Computed values

Formula & Case & Theory & Remark & IAO partial charge on In in the ground state [e] \\
\hline
amorphous InGaZnO4 capped with amorphous Al2O3 & In atom (bonded to 4 O at 2.03 to 2.11 Å and 1 F at 2.28 Å; bonded to the added F; 1.3 Å into the amorphous InGaZnO4 from the interface) at an O vacancy with added H and F (charge +2; 0.1 Å into the amorphous Al2O3 from the interface) in a stack & HSE06 & one small model of the interface; includes a wider rearrangement of the stack & 1.27 \\
Al2O3 on In-terminated InP(001) & In atom (bonded to 2 O at 2.09 to 2.25 Å and 2 P at 2.52 to 2.60 Å; 0.0 Å from the defect's centre; 0.6 Å into the InP from the interface) at an In dangling bond (backed by two P and one O) (charge +1; 0.6 Å into the InP from the interface) in a stack & HSE06 & one small model of the interface; the defect has rebonded away from its first site & 0.81 \\
amorphous SiO2 on amorphous InGaZnO4 & In atom (bonded to 4 O at 2.02 to 2.19 Å and 1 N at 2.28 Å; bonded to the added N; 0.1 Å into the amorphous InGaZnO4 from the interface) at an O vacancy with added N (charge +1; 0.3 Å into the amorphous InGaZnO4 from the interface) in a stack & HSE06 & one small model of the interface; includes a wider rearrangement of the stack & 1.21 \\